{"formula": "H3PO4-assisted Si(NH2)3-NHSiF3 + H2O reaction (aqueous Si–N cleavage, silicon nitride cluster model)", "case": "3 additional explicit water molecules, 1 M etchant, associative mechanism", "xc": "LC-ωPBE-D3(BJ)/SMD//B3LYP-D4", "remark": "this method missed its lab check", "relative Gibbs energy of intermediate 5 (adduct, 25 °C, separated reactants = 0) [kJ mol⁻¹]": -14.6, "Gibbs energy ΔG of transition state 6 (silicon–nitrogen bond cleavage) at 25 °C referenced to the reactants at infinite separation [kJ mol⁻¹]": 1.5, "G(product complex) − G(separated reactants) at 25 °C [kJ mol⁻¹]": -93.3}